| Crystal | Space group | System | Functional | Remark | Result | experimental value |
|---|---|---|---|---|---|---|
| cubic ordered AlAs0.75P0.25 | P-43m | - | PET-OMat-S+D3(BJ) (machine-learned potential) | - | E_f -0.45 eV per atom | - |
| berndtite (tin(IV) sulfide) | P-3m1 | - | HSE06@PBE | - | theoretical bandgap energy 2.05 eV | band gap = 2.2 eV (298 K, direct) |
| monoclinic ordered Ge0.5Si0.5O2 | C2 | at the lattice parameters of SnSiO4 | DFT-LDA | doubtful | orientationally averaged effective hole mass (harmonic average) 3.038 mₑ | - |
| Ti3InN4 | Pm-3m | on the lattice of Hf3InN4 | GGA-PBE | - | avg. NN distance rNN 2.305 Å; ⟨dNN⟩ (Ti site, 6-fold coordination) 2.305 Å | - |